Calculated properties

When Sr4TeSe3 (space group R-3m) is calculated with r²SCAN+D3(BJ)-ATM+SOC, the calculated Eg^dir is 2.639 eV.
When In2SeS (space group Cm) (under uniaxial strain of -1% in the [010] direction) is calculated with DD-r²SCANH, the calculated Eg^dir is 2.291 eV.